Calculated properties

r²SCAN with HSE06 band edges run on chalcopyrite ZnSnN2 (space group I-42d), Sb on Sn's site, in equilibrium with the phases into which the crystal would decompose (remark: further charges may be stable) finished: formation energy with the Fermi level at midgap = 0.08 eV
r²SCAN with HSE06 band edges run on β-ZrBaF6, lanthanum on the barium site, in the growth limit that most favours this defect (remark: further charges may be stable) finished: formation energy with the Fermi level at midgap = -1.84 eV
r²SCAN with HSE06 band edges run on tetragonal Zr3HfO8 (space group I-42m), zirconium antisite on the hafnium site, in the growth limit that most favours this defect finished: formation energy with the Fermi level at midgap = -0.07 eV
r²SCAN with HSE06 band edges run on orthorhombic NH4CsF2 (space group Pnma), sulfur on the nitrogen site, at the chemical potentials of the host's decomposition phases finished: formation energy with the Fermi level at midgap = 0.85 eV
r²SCAN with HSE06 band edges run on monoclinic V2SnSrO8 (space group C2/c), aluminum on the tin site, in the growth limit that most favours this defect finished: formation energy with the Fermi level at midgap = 0.85 eV
r²SCAN with HSE06 band edges run on scheelite LuNbO4 (space group I41/a), Mn on Nb's site, in the growth that favours it most (remark: further charges may be stable) finished: formation energy with the Fermi level at midgap = 1.46 eV
r²SCAN with HSE06 band edges run on triclinic Nb3Bi7O18 (space group P1), chromium on the niobium site, lattice site 1a (0.83 0.64 0.79), growth environment most favourable for its incorporation finished: formation energy with the Fermi level at midgap = 0.87 eV
r²SCAN with HSE06 band edges run on triclinic WSrON2 (space group P1), fluorine on the oxygen site, 1a site at x = 0.49, y = 0.0, z = 0.04, in equilibrium with the competing phases the host would decompose into (remark: further charges may be stable) finished: formation energy with the Fermi level at midgap = -0.31 eV
r²SCAN with HSE06 band edges run on trigonal WAcTmO6 (space group P312), manganese on the tungsten site, in the growth limit that most favours this defect finished: formation energy with the Fermi level at midgap = 1.49 eV
r²SCAN with HSE06 band edges run on tetragonal ZrO2, tungsten at an interstitial site, in the growth limit that most favours this defect (remark: further charges may be stable) finished: formation energy with the Fermi level at midgap = 2.88 eV
r²SCAN+rVV10 with HSE06 band edges run on monoclinic BiTeI (space group P21/m), manganese on the bismuth site, at the chemical potentials of the host's decomposition phases finished: formation energy with the Fermi level at midgap = 0.68 eV
r²SCAN with HSE06 band edges run on tetragonal CaLi2GeO4 (space group I-42m), antimony on the germanium site, in the growth limit that most favours this defect finished: formation energy with the Fermi level at midgap = 0.83 eV
r²SCAN with HSE06 band edges run on MgCd7O8 (space group P3m1), Pr on Cd's site, site 3d at 0.5 0.5 0.99, in the growth that favours it most (remark: further charges may be stable; Its formation energy is below zero at every Fermi level, so either the crystal takes up this defect in bulk, or a competing phase that would limit it isn't listed) finished: formation energy with the Fermi level at midgap = -1.15 eV
r²SCAN with HSE06 band edges run on monoclinic WBaO4 (space group P21/c), fluorine on the oxygen site, lattice site 4e (0.14, 0.75, 0.71), growth environment where the defect forms most readily (remark: further charges may be stable) finished: formation energy with the Fermi level at midgap = -0.41 eV
r²SCAN with HSE06 band edges run on ZnWO4 (space group P2/c), Al on Zn's site, in the growth that favours it most (remark: further charges may be stable) finished: formation energy with the Fermi level at midgap = -0.68 eV
r²SCAN with HSE06 band edges run on orthorhombic Cd3MgO4 (space group Pmmm), hydrogen at an interstitial site, in the growth limit that most favours this defect finished: formation energy with the Fermi level at midgap = 0.06 eV
r²SCAN with HSE06 band edges run on orthorhombic Na2RbBO3 (space group Pmmn), native boron interstitial, in the growth limit that most favours this defect (remark: further charges may be stable) finished: formation energy with the Fermi level at midgap = 2.86 eV
r²SCAN with HSE06 band edges run on monoclinic AgInS2O8 (space group C2/m), silver antisite on the indium site, in the growth limit that most favours this defect (remark: further charges may be stable) finished: formation energy with the Fermi level at midgap = -0.49 eV
r²SCAN with HSE06 band edges run on monoclinic Al2Ca3N4 (space group C2/c), oxygen on the nitrogen site, 8f (0.16, 0.07, 0.58), growth conditions giving the lowest defect formation energy finished: formation energy with the Fermi level at midgap = 0.67 eV
r²SCAN with HSE06 band edges run on monoclinic Zn3As2O8 (space group P21/c), native oxygen interstitial, in the growth limit that most favours this defect finished: formation energy with the Fermi level at midgap = 2.79 eV
r²SCAN with HSE06 band edges run on trigonal HfCs2F6 (space group P-3m1), aluminum on the hafnium site, in the growth limit that most favours this defect (remark: further charges may be stable) finished: formation energy with the Fermi level at midgap = -0.90 eV
r²SCAN with HSE06 band edges run on orthorhombic Zn2BaO3 (space group Immm), potassium on the barium site, in the growth limit that most favours this defect (remark: further charges may be stable) finished: formation energy with the Fermi level at midgap = -0.36 eV
r²SCAN with HSE06 band edges run on dolomite-type BaTi(BO3)2 (space group R-3), Nb on Ti's site, in the growth that favours it most (remark: further charges may be stable; The perfect crystal gains by a distortion that a defect or a carrier set off in another calculation, so it is probably unstable at 0 K, and these numbers are for the undistorted form) finished: formation energy with the Fermi level at midgap = -1.11 eV
r²SCAN+rVV10 with HSE06 band edges run on monoclinic Ca5BaTe6 (space group C2/m), manganese on the calcium site, Wyckoff position 2d (0, 0.5, 0.5), growth conditions most favorable for the defect finished: formation energy with the Fermi level at midgap = 0.60 eV
r²SCAN with HSE06 band edges run on BaGe2O5 (space group Cmce), K on Ba's site, in the growth that favours it most (remark: further charges may be stable) finished: formation energy with the Fermi level at midgap = 0.62 eV
r²SCAN with HSE06 band edges run on monoclinic HfMg2O4 (space group C2/m), fluorine on the oxygen site, 4i, frac. coords. 0.16 0 0.32, growth conditions minimizing the defect's E_form (remark: further charges may be stable) finished: formation energy with the Fermi level at midgap = -1.09 eV
r²SCAN+rVV10 with HSE06 band edges run on cubic Bi4Au3La3 (space group I-43d), gadolinium on the lanthanum site, in the growth limit that most favours this defect finished: formation energy with the Fermi level at midgap = 0.05 eV
r²SCAN with HSE06 band edges run on monoclinic WBaTeO5F2 (space group P21/c), lanthanum on the barium site, in the growth limit that most favours this defect (remark: further charges may be stable) finished: formation energy with the Fermi level at midgap = 0.71 eV
r²SCAN with HSE06 band edges run on orthorhombic Ti2BaO5 (space group Pnma), chlorine on the oxygen site, 4c site (0.1, 0.25, 0.92), most favorable growth conditions for this defect (remark: further charges may be stable) finished: formation energy with the Fermi level at midgap = -0.21 eV
r²SCAN with HSE06 band edges run on orthorhombic Zn2BaSi2O7 (space group Cmcm), lanthanum on the barium site, in the growth limit that most favours this defect (remark: further charges may be stable) finished: formation energy with the Fermi level at midgap = 0.03 eV
r²SCAN with HSE06 band edges run on Sr2YSbO6 (space group P21/c), Mn on Sb's site, in the growth that favours it most finished: formation energy with the Fermi level at midgap = 0.08 eV
r²SCAN with HSE06 band edges run on wolframite-type GaTaO4 (space group P2/c), V on Ta's site, in the growth that favours it most (remark: further charges may be stable) finished: formation energy with the Fermi level at midgap = 0.58 eV